ν-DyBO3: calculated and measured properties

Density. Calculations give 6.41 g/cm³ with DFT-PBE, 6.74 g/cm³ with r²SCAN0 and 6.66 g/cm³ with DFT-r2SCAN. Experiment gives 7.113 g/cm³ (χ-DyBO3 (triclinic), polymorph made under high pressure).